aqueous SiH(OH)2-SiH3 + H3O⁺ reaction (acid hydrolysis of the Si–Si bond in a cluster model of silicon), explicit solvation by 3 extra waters, 1 molar etchant, direct channel, not via an adduct
functional: LC-ωPBE-D3(BJ)/SMD//B3LYP-D4
remark: this method missed its lab check; probably too high, as the hydronium must stay beside the bond
Gibbs free energy of activation ΔG‡ at 25 °C for the greatest climb from the reactants or any previously reached minimum: 157.9 kJ mol⁻¹
log10 of the per-bond transition state theory rate in s⁻¹ at 25 °C in 1 M etchant: -14.9

attack of aqueous HF2⁻ that breaks the Si–Si bond of the Si cluster model SiH3-SiH3, second alternative to the lowest reaction path found, via an associative mechanism, 2 extra explicit waters, c(etchant) = 1 mol/L
functional: ωB97M-V/C-PCM//B3LYP-D4
remark: this method missed its lab check
Gibbs free energy of activation ΔG‡ at 25 °C for the greatest climb from the reactants or any previously reached minimum: 90.6 kJ mol⁻¹

the aqueous cleavage of the Ge-O bond of GeH(SiH3)2-OH (a cluster model of SiGe) by HF2⁻, 3 further explicit waters, etchant at 1 mol/L, an alternative to the lowest path found, associative path
functional: ωB97M-V/C-PCM//B3LYP-D4
remark: this method missed its lab check; rough, as a constrained structure stands in for a saddle
Gibbs free energy of activation ΔG‡ at 25 °C for the greatest climb from the reactants or any previously reached minimum: 52.2 kJ mol⁻¹

hydrolytic Si–O bond scission of Si(OH)3-OH by H3O⁺ in aqueous acid, plus 4 explicit H2O, etchant conc. 1 M, proceeding associatively
functional: DLPNO-CCSD(T)/CBS//B3LYP-D4 plus ωB97M-V/SMD solvation
remark: this method missed its lab check; probably too high, as the hydronium must stay beside the bond
Gibbs free energy of activation ΔG‡ at 25 °C for the greatest climb from the reactants or any previously reached minimum: 75.8 kJ mol⁻¹
log10 of the per-bond transition state theory rate in s⁻¹ at 25 °C in 1 M etchant: -0.5

aqueous cleavage of the Sn-O bond of Sn(OH)3-OZn(OH)(H2O)2 (a cluster model of an oxide of In, Ga, Zn or Sn, such as IGZO or ITO) by H2O2 (keeping its O-O bond), 3 additional explicit waters, etchant concentration 1 mol L⁻¹, via initial coordination of the entering ligand to the metal, not the lowest route located
functional: r2SCAN-D4/SMD//B3LYP-D4
remark: this method missed its lab check; the metal has fewer neighbors than in many solids, so may react far more easily than its film; the metal may hold too few waters; ωB97M-V's barriers on metals are below measured ones; forms with a further bridge, which can be much lower, were left out
Gibbs free energy of activation ΔG‡ at 25 °C for the greatest climb from the reactants or any previously reached minimum: 48.6 kJ mol⁻¹

aqueous cleavage of the Si-Sb bond of Si(OH)3-SbH2 (a cluster model of antimony-doped silicon) by HF, plus 3 explicit H2O, etchant conc. 1 M, proceeding associatively
functional: ωB97M-V/SMD//B3LYP-D4
remark: this method missed its lab check
Gibbs free energy of activation ΔG‡ at 25 °C for the greatest climb from the reactants or any previously reached minimum: 54.2 kJ mol⁻¹
log10 of the per-bond transition state theory rate in s⁻¹ at 25 °C in 1 M etchant: 3.3
log10 of the bimolecular Eyring rate constant per bond (L mol⁻¹ s⁻¹, 25 °C, dilute limit): 3.3

H2O attack and B-N bond breaking in B(NH2)(OH)-NHB(NH2)2 (cluster representing boron nitride), in water, alternative associative route rather than the lowest found, in neat water with 3 additional explicit waters
functional: ωB97M-V/SMD//B3LYP-D4
remark: this method missed its lab check
Gibbs free energy of activation ΔG‡ at 25 °C for the greatest climb from the reactants or any previously reached minimum: 90.6 kJ mol⁻¹

splitting of the B(OH)F-OSi(OH)3 cluster (borosilicate glass model) at its B-O linkage by H3PO4 with H3O⁺ participation in aqueous medium, microsolvated by 3 additional H2O, c(preassociated etchant) = 1 mol/L, associative path
functional: PBE0-D3(BJ)/SMD//B3LYP-D4
remark: this method missed its lab check
Gibbs free energy of activation ΔG‡ at 25 °C for the greatest climb from the reactants or any previously reached minimum: 52.9 kJ mol⁻¹
log10 of the reaction rate per bond in 1/s from the Eyring equation at 25 °C with the preassociated etchant complex at 1 M: 3.5

aqueous-phase scission of the gallium–arsenic bond in Ga(OH)2(H2O)-AsH2 (a molecular model for GaAs) by HF, no explicit water beyond the model, etchant concentration 1 mol·L⁻¹, initial binding of the new group at the metal
functional: r2SCAN-D4/SMD//B3LYP-D4
remark: this method missed its lab check; the metal has fewer neighbors than in many solids, so may react far more easily than its film; the metal may hold too few waters; ωB97M-V's barriers on metals are below measured ones
Gibbs free energy of activation ΔG‡ at 25 °C for the greatest climb from the reactants or any previously reached minimum: 74.0 kJ mol⁻¹
log10 of the per-bond transition state theory rate in s⁻¹ at 25 °C in 1 M etchant: -0.2

hydrolytic Si–O bond scission of Si(OH)2F-OH by H3O⁺ in aqueous acid, plus 3 explicit H2O, etchant conc. 1 M, proceeding associatively
functional: ωB97M-V/SMD//B3LYP-D4
remark: this method missed its lab check; probably too high, as the hydronium must stay beside the bond
Gibbs free energy of activation ΔG‡ at 25 °C for the greatest climb from the reactants or any previously reached minimum: 62.3 kJ mol⁻¹
log10 of the per-bond transition state theory rate in s⁻¹ at 25 °C in 1 M etchant: 1.9
log10 of the bimolecular Eyring rate constant per bond (L mol⁻¹ s⁻¹, 25 °C, dilute limit): 1.9

Si–F bond cleavage in Si(OH)3-F by H2O in aqueous solution, associative reaction in pure water with 2 more waters included explicitly
functional: PBE0-D3(BJ)/SMD//B3LYP-D4
remark: this method missed its lab check
Gibbs free energy of activation ΔG‡ at 25 °C for the greatest climb from the reactants or any previously reached minimum: 74.9 kJ mol⁻¹
lg(k/s⁻¹) per bond from Eyring theory in pure H2O at 25 °C: -0.3

Ge–O bond cleavage in Ge(OGeH3)(OH)2-OGeH3 (a cluster model of GeO2) by HF2⁻ in aqueous solution, plus 3 explicit H2O, etchant conc. 1 M, proceeding associatively
functional: LC-ωPBE-D3(BJ)/SMD//B3LYP-D4
remark: this method missed its lab check
Gibbs free energy of activation ΔG‡ at 25 °C for the greatest climb from the reactants or any previously reached minimum: 39.4 kJ mol⁻¹
log10 of the per-bond transition state theory rate in s⁻¹ at 25 °C in 1 M etchant: 5.9

Si–N bond-breaking reaction between OH⁻ and a cluster mimicking silicon nitride (Si(OH)3-NHSiH3) under aqueous conditions, plus 2 explicit H2O, etchant conc. 1 M, proceeding associatively on a path other than the lowest found
functional: ωB97M-V/SMD//B3LYP-D4
remark: this method missed its lab check; ωB97M-V's Si-N barriers are far below those from measured etch rates
Gibbs free energy of activation ΔG‡ at 25 °C for the greatest climb from the reactants or any previously reached minimum: 60.2 kJ mol⁻¹

aqueous cleavage of the Si-O bond of Si(SiH3)3-OH (a cluster model of silicon) by OH⁻, plus 3 explicit H2O, etchant conc. 1 M, proceeding associatively
functional: DLPNO-CCSD(T)/CBS//B3LYP-D4 plus ωB97M-V/SMD solvation
remark: this method missed its lab check
Gibbs free energy of activation ΔG‡ at 25 °C for the greatest climb from the reactants or any previously reached minimum: 63.4 kJ mol⁻¹
log10 of the per-bond transition state theory rate in s⁻¹ at 25 °C in 1 M etchant: 1.7

aqueous cleavage of the Si-H bond of SiH(NH2)2-H (a cluster model of hydrogen-rich nitride or polysilazane) by water, associative reaction in pure water with 3 more waters included explicitly
functional: ωB97M-V/SMD//B3LYP-D4
remark: this method missed its lab check; another path, with a much lower barrier, may be taken instead
Gibbs free energy of activation ΔG‡ at 25 °C for the greatest climb from the reactants or any previously reached minimum: 71.2 kJ mol⁻¹
lg(k/s⁻¹) per bond from Eyring theory in pure H2O at 25 °C: 0.3

Hf–O bond rupture upon OH⁻ attack on the Hf-silicate model compound Hf(OSiH3)2(OH)-OSiH3 in aqueous media, reactants plus 3 explicit H2O, etchant conc. 1 M, hydrolysis route
functional: LC-ωPBE-D3(BJ)/SMD//B3LYP-D4
remark: this method missed its lab check; the metal has fewer neighbors than in many solids, so may react far more easily than its film; the metal may hold too few waters; ωB97M-V's barriers on metals are below measured ones; forms with a further bridge, which can be much lower, were left out
Gibbs free energy of activation ΔG‡ at 25 °C for the greatest climb from the reactants or any previously reached minimum: 56.9 kJ mol⁻¹
log10 of the per-bond transition state theory rate in s⁻¹ at 25 °C in 1 M etchant: 2.8

aqueous-phase reaction of H3PO4, aided by H3O⁺, with the silicon nitride model compound Si(NH2)(OH)2-NH2 to break the Si–N bond, microsolvated by 3 additional H2O, c(preassociated etchant) = 1 mol/L, associative path
functional: LC-ωPBE-D3(BJ)/SMD//B3LYP-D4
remark: this method missed its lab check; ωB97M-V's Si-N barriers are far below those from measured etch rates
Gibbs free energy of activation ΔG‡ at 25 °C for the greatest climb from the reactants or any previously reached minimum: 37.1 kJ mol⁻¹
log10 of the reaction rate per bond in 1/s from the Eyring equation at 25 °C with the preassociated etchant complex at 1 M: 6.3

silicon nitride wet-etch step in which aqueous HF with HCl breaks the Si-N bond of the model cluster Si(NHSiH3)(NH2)2-NHSiH3, microsolvated by 3 additional H2O, c(preassociated etchant) = 1 mol/L, associative path
functional: ωB97M-V/SMD//B3LYP-D4
remark: this method missed its lab check; probably overstates the barrier, as another protonated group would leave first; ωB97M-V's Si-N barriers are far below those from measured etch rates
Gibbs free energy of activation ΔG‡ at 25 °C for the greatest climb from the reactants or any previously reached minimum: 56.4 kJ mol⁻¹
log10 of the reaction rate per bond in 1/s from the Eyring equation at 25 °C with the preassociated etchant complex at 1 M: 2.9

neutral Ti–O bond hydrolysis in Ti(OH)F2–OTi(OH)3 (TiO2 cluster model) in water, +3 explicit H2O, pure H2O, hydrolysis
functional: LC-ωPBE-D3(BJ)/SMD//B3LYP-D4
remark: this method missed its lab check; the metal has fewer neighbors than in many solids, so may react far more easily than its film; the metal may hold too few waters; ωB97M-V's barriers on metals are below measured ones; forms with a further bridge, which can be much lower, were left out
Gibbs free energy of activation ΔG‡ at 25 °C for the greatest climb from the reactants or any previously reached minimum: 31.4 kJ mol⁻¹
lg(k/s⁻¹) per bond from Eyring theory in pure H2O at 25 °C: 7.3

hydrolytic Ge–O bond scission of GeH3-OH by H3O⁺ in aqueous acid, plus 3 explicit H2O, etchant conc. 1 M, proceeding associatively
functional: DLPNO-CCSD(T)/CBS//B3LYP-D4 plus ωB97M-V/SMD solvation
remark: this method missed its lab check
Gibbs free energy of activation ΔG‡ at 25 °C for the greatest climb from the reactants or any previously reached minimum: 38.8 kJ mol⁻¹
log10 of the per-bond transition state theory rate in s⁻¹ at 25 °C in 1 M etchant: 6.0

aqueous-phase scission of the aluminum–antimony bond in Al(OH)2(H2O)-SbH2 (a molecular model for AlSb) by HCl, 3 more waters included explicitly, 1 mol dm⁻³ etchant with its components already associated, metal first takes up the new ligand
functional: PBE0-D3(BJ)/SMD//B3LYP-D4
remark: this method missed its lab check; the metal has fewer neighbors than in many solids, so may react far more easily than its film; the metal may hold too few waters; ωB97M-V's barriers on metals are below measured ones
Gibbs free energy of activation ΔG‡ at 25 °C for the greatest climb from the reactants or any previously reached minimum: 43.5 kJ mol⁻¹
log10 of the reaction rate per bond in 1/s from the Eyring equation at 25 °C with the preassociated etchant complex at 1 M: 5.2

aqueous-phase scission of the yttrium–oxygen bond in Y(OH)F(H2O)-OY(OH)2(H2O) (a molecular model for Y2O3) by H3PO4, extra explicit waters: 3, etchant: 1 M, path: new group binds to the metal first
functional: ωB97M-V/C-PCM//B3LYP-D4
remark: this method missed its lab check; the vibrations don't confirm a saddle; the metal has fewer neighbors than in many solids, so may react far more easily than its film; the metal may hold too few waters; ωB97M-V's barriers on metals are below measured ones; forms with a further bridge, which can be much lower, were left out
Gibbs free energy of activation ΔG‡ at 25 °C for the greatest climb from the reactants or any previously reached minimum: 69.3 kJ mol⁻¹
log10 of the per-bond transition state theory rate in s⁻¹ at 25 °C in 1 M etchant: 0.6

aqueous-phase oxidation of the Si-Si bond of SiH3-SiH3 (Si cluster model) by H2O2, etchant 1 mol dm⁻³, 1 additional explicit solvent water, single-step oxidation
functional: r2SCAN-D4/SMD//B3LYP-D4
remark: this method missed its lab check
Gibbs free energy of activation ΔG‡ at 25 °C for the greatest climb from the reactants or any previously reached minimum: 113.5 kJ mol⁻¹
log10 of the per-bond transition state theory rate in s⁻¹ at 25 °C in 1 M etchant: -7.1

Si–Ge bond cleavage in SiH(GeH3)2-GeH3 (a cluster model of SiGe) by NH2O⁻ in aqueous solution, plus 3 explicit H2O, etchant conc. 1 M, proceeding associatively
functional: ωB97M-V/C-PCM//B3LYP-D4
remark: this method missed its lab check; ωB97M-V's barriers for Ge and SiGe are far above those from measured etch rates
Gibbs free energy of activation ΔG‡ at 25 °C for the greatest climb from the reactants or any previously reached minimum: 56.4 kJ mol⁻¹
log10 of the per-bond transition state theory rate in s⁻¹ at 25 °C in 1 M etchant: 2.9

aqueous oxidation of the Si-H bond of SiH2(SiH3)-H (a cluster model of silicon) by H2O2 with HF, 3 extra explicit water molecules, etchant 1 M with components pre-complexed, non-lowest alternative, concerted one-step oxidation
functional: PBE0-D3(BJ)/SMD//B3LYP-D4
remark: this method missed its lab check
Gibbs free energy of activation ΔG‡ at 25 °C for the greatest climb from the reactants or any previously reached minimum: 127.3 kJ mol⁻¹

aqueous-phase scission of the zinc–sulfur bond in Zn(OH)(H2O)2-SH (a molecular model for ZnS) by HCl, microsolvated by 3 additional waters, etchant at 1 mol L⁻¹ with its components already associated, alternative to the lowest-energy path found, new group first adds to the metal
functional: LC-ωPBE-D3(BJ)/SMD//B3LYP-D4
remark: this method missed its lab check; the metal has fewer neighbors than in many solids, so may react far more easily than its film; the metal may hold too few waters; ωB97M-V's barriers on metals are below measured ones
Gibbs free energy of activation ΔG‡ at 25 °C for the greatest climb from the reactants or any previously reached minimum: 68.7 kJ mol⁻¹

the aqueous cleavage of the Si-O bond of Si(CH3)(OH)2-OSiH3 (a cluster model of a low-k organosilicate) by OH⁻, no further explicit waters, etchant at 1 mol/L, associative path
functional: ωB97M-V/SMD//B3LYP-D4
remark: this method missed its lab check; with so few waters the barrier may be far off
Gibbs free energy of activation ΔG‡ at 25 °C for the greatest climb from the reactants or any previously reached minimum: 56.3 kJ mol⁻¹
log10 of the per-bond transition state theory rate in s⁻¹ at 25 °C in 1 M etchant: 2.9

Ga–N bond breaking in Ga(NH2)2(NH3)-NHGa(NH2)2(NH3) (GaN model cluster) by H2O2(aq) with its O–O bond retained, extra explicit waters: 3, etchant: 1 M, path: new group binds to the metal first
functional: ωB97M-V/C-PCM//B3LYP-D4
remark: this method missed its lab check; the metal has fewer neighbors than in many solids, so may react far more easily than its film; the metal may hold too few waters; ωB97M-V's barriers on metals are below measured ones; forms with a further bridge, which can be much lower, were left out
Gibbs free energy of activation ΔG‡ at 25 °C for the greatest climb from the reactants or any previously reached minimum: 38.7 kJ mol⁻¹
log10 of the per-bond transition state theory rate in s⁻¹ at 25 °C in 1 M etchant: 6.0

the aqueous cleavage of the Si-O bond of Si(OH)3-OSi(OH)3 (a cluster model of SiO2) by H3PO4, no further explicit waters, etchant at 1 mol/L, associative path
functional: ωB97M-V/SMD//B3LYP-D4
remark: this method missed its lab check
Gibbs free energy of activation ΔG‡ at 25 °C for the greatest climb from the reactants or any previously reached minimum: 79.7 kJ mol⁻¹
log10 of the per-bond transition state theory rate in s⁻¹ at 25 °C in 1 M etchant: -1.2
log10 of the bimolecular Eyring rate constant per bond (L mol⁻¹ s⁻¹, 25 °C, dilute limit): -0.5

aqueous-phase acidic hydrolysis of the silicon–nitrogen bond by H3O⁺ in silicon nitride modeled as the SiF3-N(SiH3)2 cluster, no further explicit solvent waters, etchant at 1 M, associative pathway
functional: LC-ωPBE-D3(BJ)/SMD//B3LYP-D4
remark: this method missed its lab check; with so few waters the barrier may be far off; ωB97M-V's Si-N barriers are far below those from measured etch rates
Gibbs free energy of activation ΔG‡ at 25 °C for the greatest climb from the reactants or any previously reached minimum: 98.0 kJ mol⁻¹
log10 of the per-bond transition state theory rate in s⁻¹ at 25 °C in 1 M etchant: -4.4

Al–N bond cleavage in Al(NH2)2(NH3)-NHAl(NH2)2(NH3) (a cluster model of AlN) by HF2⁻ in aqueous solution, extra explicit waters: 3, etchant: 1 M, path: new group binds to the metal first
functional: r2SCAN-D4/SMD//B3LYP-D4
remark: this method missed its lab check; the metal has fewer neighbors than in many solids, so may react far more easily than its film; the metal may hold too few waters; ωB97M-V's barriers on metals are below measured ones; forms with a further bridge, which can be much lower, were left out
Gibbs free energy of activation ΔG‡ at 25 °C for the greatest climb from the reactants or any previously reached minimum: 45.3 kJ mol⁻¹
log10 of the per-bond transition state theory rate in s⁻¹ at 25 °C in 1 M etchant: 4.9

Si–N bond cleavage in SiF3-NHBH2 (a cluster model of SiBN) by HF together with H3O⁺ in aqueous solution, microsolvated by 3 additional H2O, c(preassociated etchant) = 1 mol/L, associative path
functional: ωB97M-V/C-PCM//B3LYP-D4
remark: this method missed its lab check; ωB97M-V's Si-N barriers are far below those from measured etch rates
Gibbs free energy of activation ΔG‡ at 25 °C for the greatest climb from the reactants or any previously reached minimum: 75.8 kJ mol⁻¹
log10 of the reaction rate per bond in 1/s from the Eyring equation at 25 °C with the preassociated etchant complex at 1 M: -0.5